First-principles data

PBEsol on HSE06 geometries predicts that Au on Ga's site in wurtzite GaN in P63mc (charge -1, spin 1/2, about C3v symmetry, nucleus: Ga with 4 N at 1.92 to 1.96 Å, 3.21 Å from the atom with the most spin, mean of 3 alike) has a ⁶⁹Ga quadrupole coupling constant of 8.45 MHz and a site spin magnetisation (Voronoi-cell integration) of 0.002 electrons. PBEsol on HSE06 geometries predicts that Ca on Ga's site next to a vacancy of Ga in β-Ga2O3 in C2/m (charge -1, spin 1/2, on the Ga site with 4 O at a mean 1.84 Å and the Ga site with 6 O at a mean 2.00 Å, about C1 symmetry, nucleus: Ga with 6 O at 1.93 to 2.18 Å, 2.18 Å from the atom with the most spin) has a ⁶⁹Ga quadrupole coupling constant of 20.0 MHz and a site spin magnetisation (Voronoi-cell integration) of 0.002 electrons.